* In3Ga2As2Sb3 (space group C2, No. 5), Se-on-As substitution (next to 4 In), site fraction 1/6: PBEsol substitution energy -0.1 eV
* rhombohedral NdOF(11-20) surface, 3.9 Å thin film: SOGGA net magnetization 1.0 μB/atom
* Y4PtZn2Al (space group R-3m, No. 166): r²SCAN electronic density of states near the Fermi level (within about 0.4 eV) 0.513 states/eV per atom
* SnGe2SiO8 (space group Cmmm, No. 65), neutral vacancy on the Ge sublattice, 24 atoms per supercell, pure elements as reference: r²SCAN defect formation energy 11.6 eV
* Cd4OF6 (space group P42/nmc): MS-B86bl calculated largest energy gap near the Fermi level 2.292 eV, calculated electronic gap between occupied and empty levels 2.292 eV
* BaLaAu4(1 0 0) surface (space group I-4m2, No. 119), 6.3 Å thin film: HISS (remark: doubtful: it includes the strain energy of another functional's geometry) surface energy γ 0.8 J/m^2
* MgAu8Ga2(0 0 1) surface (space group C2/m, No. 12), 12.4 Å thin film: HSE06 electronic density of states near the Fermi level (within about 0.2 eV) 0.251 states/eV per atom
* Y2GeSb(0 0 1) surface (space group Cmcm, No. 63), 8.2 Å thin film: PBEsol surface energy γ 1.1 J/m^2
* Co3PtNi2Cu2Al8 (space group I4mm, No. 107): MACE-MPA-0 (machine-learned potential) bulk modulus 168 GPa
* Sc3Zr3MnSb2 (space group P-62m, No. 189), Re-on-Mn substitution, doped with 16.7% rhenium: r²SCAN+rVV10 electronic density of states near the Fermi level (within about 0.4 eV) 0.847 states/eV per atom, spin polarization P close to the Fermi level 26.78 %, net spin magnetisation per cell 12.7 Bohr magnetons, maximum local spin moment 3.218 Bohr magnetons
* BaSrRu2Te2O12 (space group C2): r²SCAN+rVV10 direction-averaged hole mass mh (harmonic mean) 1.992 m₀, maximum local spin moment 1.279 Bohr magnetons, energy relative to the composition-weighted average of SrRuTeO6 and BaRuTeO6 in their P312 forms 7.247 meV/atom
* Ir2PdSi2(1 0 0) surface (space group P4/mbm, No. 127), 17.5 Å thin film: r²SCAN+SOC work function φ 5.1 eV
* BaPb3Mg2F12 (space group Amm2): HSE06 (remark: doubtful: the cell and its end members may not have kept one structure) energy relative to the composition-weighted average of Ba2MgF6 and Pb2MgF6 in their I4/mmm forms -12.44 meV/atom
* Ca4AuAg2In (space group R-3m), Pt substituting for Au, 1 in 4: HSE06 electronic density of states near the Fermi level (within about 0.4 eV) 0.456 states/eV per atom
* Sn2HgS3 (space group I4/mmm, No. 139): r²SCAN cell length a 3.985 Å, lattice constant c 17.53 Å, mass per unit volume 6.373 g/cm³, average nearest-neighbor distance ⟨dNN⟩ 2.821 Å, shortest nearest-neighbor distance 2.818 Å
* Ti3AgTe6 (space group R-3, No. 148): HSE12s calculated energy gap 0.0 eV
* MgLa2CBi (space group P4/mmm, No. 123), Sn-on-Mg substitution, site fraction 1/6: HSE06 (remark: doubtful) substitution energy 0.7 eV
* LiH2OCl (space group Pmma, No. 51), N-on-O substitution, site fraction 1/8: DD-RSH-CAM (remark: doubtful) calculated largest energy gap near the Fermi level 6.714 eV
* Ru2Co2NiSi10, (110) slab, with a thickness of about 9 Å, orientation given in the ordered crystal's own axes: HSE06 calculated energy gap 0.0 eV
* Mg2Zn5O7 (space group C2/m), Ga substituting for Zn (site 1 of 3), 1 in 15: mBEEF calculated largest energy gap near the Fermi level 2.158 eV, calculated electronic gap between occupied and empty levels 0.000 eV
* InAl3GaSb5 (space group Cm): HSE06 calculated energy gap 1.3 eV
* PdCu6 (space group R-3m, No. 166), neutral vacancy on the Pd sublattice, 28-atom supercell: PBEsol electronic density of states near the Fermi level (within about 0.4 eV) 0.312 states/eV per atom
* Sn4Ge2S3Te3 (space group Pm, No. 6), neutral Sn antisite on the Te site (next to 6 Sn), 24 atoms per supercell, pure elements as reference: r²SCAN+SOC (remark: doubtful: it includes the strain energy of another functional's geometry) defect formation energy 1.4 eV
* Bi2OS2 (space group P4/nmm), C substituting for S (4-fold site), 12.5% C: r²SCAN+D3(BJ) (remark: doubtful: the moment doesn't fit the electron count, so bands are partly filled on this k-mesh) net spin magnetisation per cell 1 Bohr magnetons, maximum local spin moment 0.757 Bohr magnetons
* HfNi2Si2 (space group I4/mmm, No. 139), Bi-on-Ni substitution, site fraction 1/10: MACE-MPA-0 (machine-learned potential) substitution energy 4.8 eV
* 2H-NbTe2 (space group P63/mmc), sheet, 3 layers: LDA electronic density of states near the Fermi level (within about 0.2 eV) 0.902 states/eV per atom
* Sc5Co (space group C2/m, No. 12): WC (remark: doubtful: it includes the strain energy of another functional's geometry) enthalpy of formation -0.1 eV atom⁻¹
* Ag2AuNTe4 (space group P-421m, No. 113): r²SCAN+SOC electronic density of states near the Fermi level (within about 0.4 eV) 0.451 states/eV per atom
* Ca3IrAl3Si2 (space group P-62m, No. 189): PET-OMAD-S (machine-learned potential) enthalpy of formation -0.6 eV atom⁻¹
* D03 Ta3W (space group Fm-3m), (110) surface, 6.9 Å film: r²SCAN+SOC electronic density of states near the Fermi level (within about 0.2 eV) 1.145 states/eV per atom
* Nb5WC3 (space group P3m1, No. 156), Zr-on-W substitution, site fraction 1/4: r²SCAN+SOC substitution energy -1.0 eV
* 3R-CuAlO2, Cr-on-Al substitution, site fraction 1/16: HSE06 substitution energy 1.9 eV